[r2SCAN with HSE06 band edges] 4H-SiC in P63mc, interstitial C: emission width at 300 K (hole capture at charge 0) = 0.54 eV